Simulation summary

## T2-Mo₅B₂Si, at 20 GPa
PBEsol results
change in volume: -5.920 %